Computed values

- gaseous Ru(Me-amd)(CO)2⁺, singlet, cation of: dicarbonyl(N,N'-dimethylacetamidinato)ruthenium: ωB97M-V//ωB97X-D3(BJ) (remark: a ground state's spin is unsure) singlet–triplet electronic energy gap (ET − ES) 0.04 eV
- reaction Mo(CH2CHCHCH2)3(g) + 3/2 (CH3)3CNH2(g) → Mo(s) + 3/2 CH3C(CH2)CH3(g) + 3 CH3CHCH2(g) + 3/2 CH3CN(g): CCSD(T) with measured sublimation enthalpies heat of reaction at 298 K (ΔH) -0.29 eV
- N2H4* + Cl* → NH2NH* + HCl* on Ru(0001) (6.9 Cl/nm² precoverage), 1.02 nm² surface supercell: optB88-vdW//rev-vdW-DF2 (remark: the same calculation in rev-vdW-DF2 missed its lab check on clean surfaces' barriers; the barrier may be too high, as the path starts above the reactants' lowest state) energy barrier measured from the isolated adsorbed reactants 1.47 eV
- bixbyite In2O3 (space group Ia-3), H_i-Si_In pair, charge +2, C1 symmetry, local vibrational mode: the 7th highest of 7, mainly a stretch of O-Si: r2SCAN (remark: its lab check passed, but had no case like this) harmonic wavenumber ν̃ 708 1/cm, harmonic frequency with the defect's ²⁸Si replaced by ³⁰Si 702 1/cm
- Zr(NMe2)4 adsorbed on hydroxylated wurtzite ZnO(10-10), with 3.0 terminal OH, 3.0 bridging OH and 3.0 H2O per nm², intact molecule, surface coverage 0.75 nm^-2: rev-vdW-DF2//r2SCAN+rVV10 (remark: not checked against measurements; the gap nearly closes, so it's sensitive to the cell and method; at best metastable, as a reacted form is lower in r2SCAN+rVV10; a bond of the surface opens) Ead (negative values indicate attraction to the surface) -1.12 eV
- O at the Σ5 (210)[001] symmetric tilt grain boundary in fcc Ir, interstitial, 1.21 solute atoms per nm²: r2SCAN + Landauer transport (remark: this method missed its lab check on pure metals' clean boundaries; may not be converged) increase in resistance-area product over the clean boundary 0.072 fΩ m², RA 0.530 fΩ m², electron reflection coefficient R (mean) 52.1 %, G/A (Landauer) 0.9829 ×10¹⁵ S/m²
- Pca2₁ Hf0.5Zr0.5O2 with Ga on 12.5% and Ta on 12.5% of the cation sites, no applied stress, one SQS realization with cell contents Hf12Zr12Ga4Ta4O64: r2SCAN (remark: not checked against measurements) unit-cell parameter a 5.339 Å, b-axis length 4.995 Å, lattice parameter c 5.049 Å
- amorphous indium-gallium oxide (1:1 In:Ga), In atom (bonded to 5 O; 2.52 Å from the defect) at an O vacancy holding one H (charge +1; as H on metal; the missing O was bonded to 3 In; nearest metals In at 2.0 Å, In at 2.2 Å, In at 2.5 Å, Ga at 3.4 Å and In at 3.4 Å): LAK on r2SCAN geometries (remark: such values missed their lab check, which had only other elements; a learned potential made the glass) ¹¹⁵In NMR quadrupolar coupling parameter C_Q 232 MHz
- β-Si3N4(0001) slab with coverages of 6.0 nm⁻² for Si-H and 6.0 nm⁻² for NH, aniline adsorbed, 1.50 nm² surface unit cell: transition-state theory on ωB97M-V//r2SCAN+rVV10 (remark: not checked against measurements) Arrhenius activation energy of molecular desorption at 250 °C 0.59 eV, log10 of the first-order rate constant for molecular desorption in s⁻¹ at 150 °C 9.8, log10 of the first-order rate constant for molecular desorption in s⁻¹ at 250 °C 11.2, log10 of the first-order rate constant for molecular desorption in s⁻¹ at 350 °C 12.1, log10 of the first-order rate constant for molecular desorption in s⁻¹ at 450 °C 12.7
- fcc Al, O_i diffusion, path: the lowest for long-range travel: RPBE (remark: the same calculation in PBEsol missed its lab check) migration volume (positive if pressure raises the barrier) 2.6 Å^3, minimum ∂Em/∂ε_biax over orientations, (111) plane, tensile strain positive -22 meV/%, rate of change of the diffusion barrier with equibiaxial tensile strain in the (111) plane, highest value over orientations -4 meV/%, minimum strain derivative of the migration barrier over orientations, uniaxial stress along [100] (tensile strain positive) -18 meV/%, max. dE_m/dε over orientations (uniaxial stress ∥ [100], tensile ε > 0) 26 meV/%
- polar orthorhombic (Pca21) HfO2 with La on 3.12% of the cation sites and Nb on 3.12% of the cation sites, stress-free, one quasi-random Hf30LaNbO64 cell, uniform polarization reversal with oxygen crossing the cation planes, through Pbcm: r2SCAN+rVV10 volume per cation at the transition state 32.66 Å^3, computed energy band gap (at the transition state) 3.67 eV
- two-atom system of uncharged Be and Tl in free space, lowest electronic state found, relative to the separated-atom limit: scalar-relativistic Hartree-Fock (remark: not checked against measurements; lacks spin-orbit coupling, which matters here) pair interaction energy at an interatomic distance of 0.7 Å 199.7 eV, pair interaction energy at an interatomic distance of 0.8 Å 123.3 eV, pair interaction energy at an interatomic distance of 0.9 Å 77.89 eV, pair interaction energy at an interatomic distance of 1 Å 50.59 eV, pair interaction energy at an interatomic distance of 1.1 Å 33.70 eV, pair interaction energy at an interatomic distance of 1.2 Å 22.86 eV
- gas-phase reaction [InMe]2 → 2 InMe: PBE0-D3(BJ) enthalpy of dissociation at 298 K 39.9 kJ/mol, reaction entropy at 298 K and 1 bar 118 J/(mol K)
- two-atom system of uncharged P and K in free space, lowest electronic state found, relative to the separated-atom limit: scalar-relativistic CCSD(T) (remark: not checked against measurements) pair interaction energy at an interatomic distance of 0.6 Å 418.8 eV, pair interaction energy at an interatomic distance of 0.7 Å 275.8 eV, pair interaction energy at an interatomic distance of 0.8 Å 189.5 eV, pair interaction energy at an interatomic distance of 0.9 Å 128.3 eV, pair interaction energy at an interatomic distance of 1 Å 83.52 eV, pair interaction energy at an interatomic distance of 1.1 Å 54.00 eV
- amorphous indium-gallium oxide (1:2 In:Ga), O atom (bonded to 3 In and 1 Ga; 2.86 Å from the defect) at an O vacancy holding one H (charge -1; as H on metal; the missing O was bonded to 2 In and 1 Ga; nearest metals Ga at 1.5 Å, In at 2.0 Å, In at 2.4 Å, Ga at 3.0 Å and Ga at 3.4 Å): HSE06 on r2SCAN geometries (remark: such values missed their lab check; a learned potential made the glass; metals trap two of the electrons, and in HSE06 such forms are almost never as stable as charge +1) ¹⁷O NMR quadrupolar coupling parameter C_Q 1.92 MHz
- a-SiCN:H (39 at.% H, Si36N22C28H54), reaction Si-H + HF → Si-F + H2 of one molecule with one Si-H bond, at one 1.5 Å bond picked for a low product, with the attacked Si bonded to 1 H, 2 N and 1 C, and the leaving H to 1 Si: rev-vdW-DF2 on r2SCAN+rVV10 geometries (remark: not checked against measurements; the glass is a bond-switching model) E(pre-reaction complex) − E(empty glass) − E(free molecule) -0.38 eV